Simulation summary

crystal & symmetry & case & method & remark & ²⁹Si a_iso [MHz] & silicon-29 dipolar hyperfine coupling constant (A∥ − A_iso)/2 [MHz] \\
\hline
4H-SiC & - & C_i–Mg_Si complex, 4H polytype, charge -1, spin 1/2, on the quasi-cubic site of Si, about Cs symmetry, nucleus: Si with 5 C at 1.85 to 1.95 Å, 1.95 Å from the atom with the most spin & PBEsol on HSE06 geometries & the isotropic part lacks core polarization & 14.1 & -2.14 \\
diamond cubic Si & #227 & F_i–Te_Si complex, charge 0, spin 1/2, about C3v symmetry, nucleus: Si with 1 F at 1.72 Å, 3 Si at 2.36 Å and 1 Te at 2.90 Å, 4.5 Å from the atom with the most spin & HSE06 & the cell is far too small for this state; sensitive to the k-mesh; rough, as it's sensitive to the k-mesh; the isotropic part lacks core polarization & -32.7 & 0.07 \\